{"formula": "near-interface V_C at SiO2/4H-SiC(1-100)", "case": "2.1 Å into the 4H-SiC from interface 2, at a site bonded to 4 Si", "xc": "r2SCAN", "remark": "one site in one model; the same calculation in HSE06 missed its lab check", "U_eff (q = -1) [eV]": 0.34}